Calculated properties

compound	theory	remark	activation energy for migration of the Sb–vacancy pair on Ru sites along [11̄00] [eV]	activation energy for migration of the Sb–vacancy pair on Ru sites along [112̄6̄] [eV]
Sb grain-boundary diffusion in the (112̄1)[11̄00] symmetric tilt GB of HCP Ru	RPBE	the same calculation in r2SCAN missed its lab check	1.77	1.77